Relaxed structures from a DFT study of Ti on Si's site at the 90° Shockley partial in Si (Fd-3m)

They can include metastable forms and reference structures, such as a clean host or a free molecule. Learned potentials proposed many of the starting structures, and made any amorphous part.

The defect in the dipole's cell (Si575Ti), relaxed in r2SCAN:
576
Lattice="18.8433 -18.9121 -0.0004 21.0148 18.9121 -0.0003 0 0 15.3992" pbc="T T T"
Si 16.457 -12.989 0.045
Si 23.085 -12.992 0.044
Si 18.672 -12.206 0.039
Si 25.257 -12.158 0.037
Si 11.945 -9.826 0.031
Si 14.18 -9.033 -0.002
Si 9.704 -5.786 0.047
Si 30.763 5.843 0.039
Si 32.981 6.698 0.045
Si 26.263 9.044 0.002
Si 28.497 9.857 0.032
Si 15.159 12.183 0.029
Si 21.752 12.21 0.036
Si 17.334 13.009 0.036
Si 23.968 12.995 0.047
Si 21.008 -16.152 0.099
Si 16.556 -15.348 0.085
Si 7.474 -6.656 0.051
Si 9.693 -3.37 0.067
Si 31.715 -2.776 0.073
Si 5.063 -2.749 0.107
Si 35.359 2.764 0.095
Si 8.649 2.898 0.128
Si 30.81 3.456 0.053
Si 4.341 3.567 0.1
Si 17.23 15.362 0.085
Si 23.867 15.356 0.089
Si 19.41 16.165 0.093
Si 37.934 -0.39 0.184
Si 2.478 0.402 0.188
Si 35.673 0.405 0.233
Si 4.735 -0.393 0.258
Si 31.245 -0.442 0.25
Si 9.089 0.619 0.533
Si 11.359 0.631 1.425
Ti 27.154 -0.973 1.549
Si 15.742 -0.393 1.693
Si 24.608 0.378 1.717
Si 26.366 -5.964 1.847
Si 26.446 -3.632 1.821
Si 13.146 -3.47 1.825
Si 19.878 -3.549 1.836
Si 22.109 -2.752 1.832
Si 15.447 -2.738 1.821
Si 22.366 -0.405 1.787
Si 18.004 0.398 1.758
Si 18.29 2.746 1.818
Si 25.011 2.721 1.822
Si 11.778 2.912 1.785
Si 27.338 3.431 1.809
Si 20.528 3.549 1.832
Si 13.993 3.599 1.804
Si 14.056 5.937 1.843
Si 15.295 -9.835 1.929
Si 21.943 -9.85 1.92
Si 28.521 -9.795 1.866
Si 17.525 -9.056 1.919
Si 24.141 -9.05 1.912
Si 30.73 -6.781 1.856
Si 17.552 -6.694 1.879
Si 24.152 -6.707 1.874
Si 13.084 -5.85 1.88
Si 19.783 -5.908 1.872
Si 32.892 -5.935 1.94
Si 28.703 -2.866 1.855
Si 27.359 5.827 1.875
Si 20.637 5.909 1.869
Si 16.26 6.709 1.865
Si 22.872 6.695 1.878
Si 9.687 6.8 1.861
Si 16.279 9.055 1.903
Si 22.902 9.059 1.917
Si 11.903 9.815 1.863
Si 25.135 9.84 1.929
Si 18.476 9.858 1.914
Si 17.695 -16.142 2.017
Si 19.892 -15.351 2.015
Si 13.097 -13.008 1.979
Si 19.786 -12.996 1.97
Si 15.323 -12.206 1.966
Si 21.984 -12.203 1.964
Si 10.817 -9.02 1.957
Si 10.826 -6.617 1.96
Si 6.317 -5.887 1.981
Si 32.808 -3.589 1.984
Si 6.242 -3.514 2.018
Si 34.957 -2.747 2.01
Si 8.463 -2.648 2.028
Si 31.964 2.687 2.018
Si 5.44 2.768 2.036
Si 34.187 3.532 2.014
Si 7.568 3.66 2.04
Si 7.51 5.992 1.969
Si 29.608 6.63 1.953
Si 29.612 9.035 1.958
Si 18.435 12.213 1.954
Si 25.107 12.213 1.965
Si 20.635 13.003 1.965
Si 20.527 15.359 2.008
Si 22.726 16.15 2.02
Si 1.405 -0.402 2.106
Si 34.513 -0.41 2.138
Si 39.011 0.409 2.098
Si 5.804 0.421 2.207
Si 32.18 0.319 2.257
Si 8.084 -0.311 2.391
Si 12.374 -0.302 3.421
Si 28.006 0.343 3.472
Si 14.668 0.409 3.594
Si 25.411 -2.756 3.736
Si 12.023 -2.643 3.742
Si 19.063 -0.4 3.698
Si 25.653 -0.389 3.693
Si 21.312 0.411 3.711
Si 15.001 2.752 3.721
Si 17.223 3.542 3.746
Si 23.889 3.538 3.746
Si 10.776 3.76 3.736
Si 18.637 -9.844 3.848
Si 25.224 -9.832 3.842
Si 20.851 -9.053 3.84
Si 27.42 -9.058 3.795
Si 14.168 -9.046 3.849
Si 14.194 -6.665 3.81
Si 20.877 -6.695 3.802
Si 27.425 -6.738 3.786
Si 29.647 -6.079 3.788
Si 16.448 -5.902 3.799
Si 23.092 -5.897 3.796
Si 29.64 -3.784 3.774
Si 16.543 -3.539 3.755
Si 23.185 -3.541 3.754
Si 18.802 -2.752 3.758
Si 28.387 2.674 3.785
Si 21.618 2.759 3.752
Si 17.327 5.9 3.785
Si 23.983 5.903 3.795
Si 10.783 6.065 3.774
Si 13.001 6.744 3.772
Si 19.543 6.7 3.797
Si 26.242 6.659 3.805
Si 26.262 9.045 3.847
Si 13.001 9.065 3.79
Si 19.572 9.059 3.834
Si 21.788 9.848 3.845
Si 15.192 9.856 3.825
Si 21.007 -16.155 3.948
Si 16.555 -15.35 3.935
Si 16.457 -12.99 3.895
Si 23.083 -12.996 3.895
Si 18.672 -12.204 3.889
Si 25.256 -12.165 3.889
Si 11.93 -9.845 3.882
Si 7.474 -6.655 3.901
Si 9.704 -5.785 3.897
Si 9.693 -3.369 3.917
Si 35.357 2.761 3.944
Si 30.727 3.389 3.914
Si 30.718 5.803 3.896
Si 32.951 6.668 3.898
Si 28.496 9.858 3.881
Si 15.152 12.196 3.86
Si 21.752 12.209 3.884
Si 17.331 13.011 3.88
Si 23.968 12.994 3.895
Si 17.223 15.364 3.926
Si 23.867 15.355 3.936
Si 19.403 16.164 3.935
Si 31.752 -2.869 3.955
Si 5.064 -2.75 3.955
Si 37.902 -0.394 4.006
Si 2.478 0.4 4.036
Si 35.622 0.395 4.042
Si 8.65 2.898 3.977
Si 4.34 3.564 3.95
Si 4.736 -0.394 4.107
Si 31.253 -0.592 4.31
Si 9.092 0.619 4.382
Si 29.011 -0.623 5.296
Si 11.361 0.631 5.275
Si 15.737 -0.393 5.548
Si 22.375 -0.387 5.635
Si 17.997 0.399 5.617
Si 24.616 0.43 5.623
Si 11.779 2.913 5.635
Si 28.522 -9.8 5.718
Si 30.741 -6.8 5.722
Si 17.555 -6.692 5.728
Si 24.158 -6.702 5.725
Si 13.082 -5.851 5.73
Si 19.787 -5.903 5.723
Si 26.361 -5.932 5.701
Si 26.426 -3.595 5.669
Si 13.144 -3.471 5.676
Si 19.894 -3.544 5.684
Si 28.636 -2.907 5.655
Si 15.443 -2.739 5.674
Si 22.13 -2.739 5.682
Si 18.29 2.748 5.669
Si 24.976 2.768 5.685
Si 27.277 3.504 5.707
Si 13.994 3.599 5.654
Si 20.529 3.551 5.682
Si 14.056 5.938 5.693
Si 20.636 5.91 5.718
Si 27.339 5.876 5.747
Si 16.261 6.712 5.712
Si 22.872 6.694 5.726
Si 9.688 6.797 5.712
Si 16.278 9.058 5.745
Si 11.907 9.799 5.721
Si 13.093 -13.014 5.827
Si 19.787 -12.997 5.819
Si 15.32 -12.208 5.814
Si 21.984 -12.203 5.813
Si 15.294 -9.837 5.778
Si 21.945 -9.849 5.77
Si 17.525 -9.055 5.768
Si 10.814 -9.021 5.808
Si 24.14 -9.045 5.761
Si 10.825 -6.617 5.81
Si 32.912 -5.971 5.803
Si 6.317 -5.887 5.83
Si 7.51 5.989 5.819
Si 29.599 6.636 5.811
Si 29.61 9.039 5.81
Si 22.901 9.059 5.765
Si 25.134 9.84 5.778
Si 18.477 9.857 5.762
Si 18.435 12.212 5.799
Si 25.106 12.212 5.814
Si 20.635 13.003 5.812
Si 17.694 -16.144 5.864
Si 19.892 -15.353 5.864
Si 32.846 -3.638 5.863
Si 6.242 -3.515 5.867
Si 34.978 -2.754 5.867
Si 8.463 -2.648 5.878
Si 1.394 -0.404 5.944
Si 38.991 0.404 5.927
Si 31.958 2.665 5.864
Si 5.441 2.766 5.885
Si 34.181 3.526 5.858
Si 7.569 3.658 5.89
Si 20.525 15.359 5.853
Si 22.725 16.148 5.866
Si 34.592 -0.408 6.015
Si 5.807 0.42 6.054
Si 8.086 -0.311 6.24
Si 32.302 0.317 6.17
Si 12.371 -0.301 7.272
Si 28.052 0.312 7.304
Si 14.665 0.41 7.447
Si 25.76 -0.401 7.47
Si 27.422 -9.051 7.644
Si 27.425 -6.731 7.628
Si 29.643 -6.053 7.628
Si 16.45 -5.9 7.648
Si 23.096 -5.89 7.644
Si 29.648 -3.748 7.599
Si 16.548 -3.538 7.604
Si 23.199 -3.533 7.608
Si 18.809 -2.75 7.606
Si 25.419 -2.742 7.583
Si 12.021 -2.643 7.593
Si 19.071 -0.398 7.55
Si 21.323 0.413 7.568
Si 28.406 2.657 7.609
Si 15.002 2.754 7.572
Si 21.61 2.763 7.61
Si 17.225 3.546 7.598
Si 23.871 3.552 7.619
Si 10.775 3.759 7.586
Si 17.327 5.904 7.635
Si 10.782 6.064 7.626
Si 13.002 6.738 7.625
Si 19.545 6.699 7.649
Si 13.005 9.056 7.647
Si 16.459 -12.988 7.743
Si 23.085 -12.994 7.743
Si 18.674 -12.202 7.737
Si 25.257 -12.161 7.737
Si 11.931 -9.845 7.731
Si 18.639 -9.842 7.697
Si 25.227 -9.828 7.69
Si 20.853 -9.05 7.689
Si 14.169 -9.045 7.699
Si 14.196 -6.665 7.659
Si 20.882 -6.692 7.651
Si 9.703 -5.784 7.747
Si 30.722 5.801 7.744
Si 23.974 5.914 7.654
Si 26.227 6.684 7.675
Si 32.953 6.669 7.747
Si 19.572 9.059 7.684
Si 26.255 9.061 7.707
Si 15.2 9.838 7.679
Si 21.789 9.846 7.696
Si 28.495 9.862 7.734
Si 15.168 12.171 7.72
Si 21.752 12.208 7.732
Si 17.341 13.004 7.733
Si 23.969 12.989 7.746
Si 21.01 -16.154 7.794
Si 16.558 -15.348 7.781
Si 7.473 -6.653 7.751
Si 9.692 -3.369 7.768
Si 31.775 -2.883 7.807
Si 5.062 -2.75 7.804
Si 35.361 2.761 7.791
Si 8.649 2.897 7.828
Si 30.737 3.385 7.76
Si 4.342 3.566 7.798
Si 17.239 15.356 7.781
Si 23.867 15.352 7.785
Si 19.416 16.161 7.788
Si 4.735 -0.394 7.95
Si 37.938 -0.393 7.866
Si 2.478 0.4 7.873
Si 35.679 0.403 7.913
Si 31.326 -0.603 8.187
Si 9.088 0.618 8.233
Si 11.357 0.631 9.127
Si 29.074 -0.617 9.157
Si 15.74 -0.392 9.398
Si 24.689 0.406 9.417
Si 26.37 -5.924 9.547
Si 26.438 -3.587 9.511
Si 13.146 -3.47 9.525
Si 19.898 -3.54 9.533
Si 28.653 -2.898 9.502
Si 15.447 -2.738 9.523
Si 22.133 -2.735 9.528
Si 22.422 -0.387 9.474
Si 18.001 0.4 9.466
Si 18.29 2.749 9.522
Si 24.987 2.751 9.532
Si 11.778 2.912 9.486
Si 27.288 3.482 9.545
Si 13.993 3.598 9.506
Si 20.53 3.551 9.542
Si 14.056 5.936 9.547
Si 15.297 -9.834 9.627
Si 21.949 -9.845 9.618
Si 28.521 -9.795 9.568
Si 17.528 -9.052 9.617
Si 24.144 -9.039 9.609
Si 30.737 -6.785 9.563
Si 17.558 -6.69 9.577
Si 24.165 -6.695 9.571
Si 13.083 -5.85 9.579
Si 19.791 -5.899 9.571
Si 20.636 5.91 9.574
Si 27.347 5.861 9.589
Si 16.261 6.709 9.567
Si 22.871 6.697 9.588
Si 9.687 6.8 9.562
Si 16.28 9.054 9.604
Si 22.9 9.061 9.621
Si 11.905 9.811 9.567
Si 25.135 9.837 9.643
Si 18.479 9.854 9.614
Si 17.703 -16.14 9.711
Si 19.898 -15.348 9.711
Si 13.098 -13.01 9.675
Si 19.791 -12.993 9.667
Si 15.324 -12.205 9.662
Si 21.988 -12.199 9.662
Si 10.815 -9.02 9.657
Si 10.825 -6.616 9.659
Si 32.919 -5.983 9.651
Si 6.315 -5.886 9.682
Si 32.864 -3.655 9.712
Si 6.239 -3.514 9.718
Si 34.99 -2.757 9.716
Si 8.461 -2.648 9.728
Si 31.972 2.665 9.713
Si 5.438 2.767 9.735
Si 34.191 3.531 9.705
Si 7.567 3.659 9.74
Si 7.51 5.991 9.669
Si 29.603 6.634 9.659
Si 29.611 9.038 9.658
Si 18.44 12.208 9.653
Si 25.105 12.211 9.672
Si 20.639 13 9.664
Si 20.531 15.356 9.707
Si 22.729 16.148 9.717
Si 1.418 -0.402 9.793
Si 39.032 0.412 9.776
Si 34.632 -0.407 9.867
Si 5.798 0.419 9.904
Si 32.355 0.323 10.034
Si 8.08 -0.311 10.09
Si 12.371 -0.302 11.122
Si 28.099 0.316 11.178
Si 25.798 -0.404 11.299
Si 14.665 0.409 11.296
Si 25.427 -2.74 11.427
Si 12.021 -2.644 11.441
Si 19.084 -0.399 11.394
Si 21.344 0.405 11.403
Si 15 2.751 11.423
Si 17.222 3.544 11.449
Si 10.774 3.761 11.436
Si 18.643 -9.838 11.546
Si 25.228 -9.826 11.538
Si 14.172 -9.042 11.547
Si 20.856 -9.047 11.538
Si 27.422 -9.044 11.495
Si 14.197 -6.662 11.508
Si 20.885 -6.689 11.499
Si 27.426 -6.723 11.478
Si 29.645 -6.045 11.477
Si 16.451 -5.899 11.496
Si 23.099 -5.886 11.49
Si 29.655 -3.74 11.454
Si 16.551 -3.536 11.453
Si 23.205 -3.53 11.452
Si 18.813 -2.749 11.455
Si 28.424 2.657 11.455
Si 21.626 2.756 11.462
Si 23.896 3.539 11.472
Si 17.326 5.901 11.488
Si 23.985 5.902 11.507
Si 10.781 6.066 11.475
Si 26.25 6.641 11.539
Si 13 6.746 11.475
Si 19.542 6.701 11.501
Si 13.001 9.067 11.496
Si 19.571 9.06 11.537
Si 15.197 9.845 11.535
Si 21.008 -16.153 11.647
Si 16.571 -15.341 11.629
Si 16.467 -12.982 11.591
Si 23.085 -12.993 11.594
Si 18.68 -12.198 11.586
Si 25.257 -12.159 11.587
Si 11.934 -9.841 11.579
Si 7.472 -6.655 11.6
Si 9.703 -5.785 11.596
Si 9.691 -3.369 11.617
Si 31.793 -2.891 11.644
Si 35.38 2.769 11.636
Si 30.751 3.394 11.605
Si 4.341 3.566 11.649
Si 30.73 5.806 11.591
Si 32.959 6.674 11.595
Si 26.265 9.034 11.564
Si 21.788 9.848 11.551
Si 28.496 9.858 11.583
Si 15.164 12.18 11.581
Si 21.752 12.209 11.587
Si 17.342 13.002 11.583
Si 23.967 12.996 11.599
Si 17.24 15.352 11.634
Si 23.866 15.357 11.639
Si 19.418 16.16 11.638
Si 5.062 -2.749 11.656
Si 37.975 -0.39 11.706
Si 2.475 0.401 11.735
Si 35.739 0.415 11.743
Si 8.648 2.898 11.678
Si 4.733 -0.393 11.807
Si 31.378 -0.61 12.014
Si 9.087 0.619 12.082
Si 29.168 -0.584 13.027
Si 11.357 0.63 12.975
Si 15.743 -0.394 13.244
Si 24.687 0.415 13.214
Si 28.651 -2.857 13.343
Si 22.424 -0.394 13.322
Si 18.005 0.398 13.309
Si 11.777 2.912 13.335
Si 28.522 -9.793 13.416
Si 30.734 -6.774 13.416
Si 17.56 -6.687 13.426
Si 24.166 -6.692 13.419
Si 19.792 -5.9 13.419
Si 26.369 -5.907 13.395
Si 13.084 -5.85 13.428
Si 26.438 -3.563 13.364
Si 13.145 -3.47 13.374
Si 19.902 -3.541 13.383
Si 15.446 -2.739 13.37
Si 22.143 -2.744 13.38
Si 18.291 2.747 13.37
Si 25.02 2.745 13.393
Si 27.354 3.392 13.448
Si 20.53 3.548 13.385
Si 13.992 3.599 13.354
Si 14.055 5.938 13.394
Si 20.637 5.908 13.421
Si 16.26 6.71 13.417
Si 22.873 6.691 13.434
Si 9.687 6.802 13.412
Si 11.903 9.82 13.419
Si 13.112 -12.996 13.523
Si 19.789 -12.994 13.519
Si 15.334 -12.196 13.511
Si 21.986 -12.199 13.512
Si 15.302 -9.828 13.476
Si 21.949 -9.845 13.468
Si 10.817 -9.02 13.506
Si 17.531 -9.049 13.466
Si 24.145 -9.037 13.458
Si 10.826 -6.617 13.508
Si 32.911 -5.96 13.511
Si 6.316 -5.887 13.531
Si 32.004 2.69 13.546
Si 34.211 3.548 13.547
Si 27.371 5.802 13.465
Si 7.51 5.992 13.518
Si 29.611 6.632 13.51
Si 29.612 9.036 13.506
Si 16.279 9.055 13.455
Si 22.902 9.057 13.47
Si 25.135 9.839 13.484
Si 18.477 9.857 13.466
Si 18.437 12.212 13.507
Si 25.106 12.212 13.517
Si 20.635 13.004 13.517
Si 17.697 -16.141 13.566
Si 19.894 -15.35 13.564
Si 32.837 -3.626 13.582
Si 6.241 -3.514 13.568
Si 34.981 -2.757 13.564
Si 8.462 -2.648 13.578
Si 39.01 0.409 13.648
Si 5.439 2.768 13.585
Si 7.568 3.661 13.59
Si 20.528 15.361 13.561
Si 22.727 16.151 13.571
Si 1.405 -0.4 13.656
Si 34.701 -0.399 13.679
Si 5.802 0.421 13.756
Si 32.473 0.36 13.809
Si 8.082 -0.311 13.941
Si 12.372 -0.302 14.97
Si 25.66 -0.444 15.12
Si 14.666 0.409 15.143
Si 19.082 -0.399 15.239
Si 21.339 0.407 15.247
Si 27.423 -9.045 15.344
Si 27.431 -6.722 15.314
Si 29.641 -6.02 15.328
Si 16.454 -5.896 15.346
Si 23.08 -5.92 15.342
Si 29.614 -3.711 15.305
Si 23.165 -3.576 15.322
Si 16.55 -3.535 15.301
Si 25.367 -2.781 15.288
Si 18.81 -2.749 15.301
Si 12.022 -2.644 15.291
Si 28.919 0.156 15.305
Si 28.594 2.561 15.343
Si 15 2.752 15.27
Si 21.621 2.757 15.306
Si 17.223 3.543 15.296
Si 23.89 3.531 15.314
Si 10.774 3.76 15.285
Si 17.326 5.9 15.336
Si 10.781 6.065 15.324
Si 13 6.743 15.323
Si 19.542 6.7 15.348
Si 13.002 9.063 15.341
Si 18.634 -9.847 15.397
Si 25.227 -9.824 15.388
Si 20.847 -9.061 15.389
Si 14.201 -6.656 15.358
Si 20.868 -6.707 15.35
Si 23.985 5.898 15.353
Si 26.243 6.658 15.366
Si 19.572 9.059 15.386
Si 15.195 9.847 15.384
Si 21.788 9.849 15.397
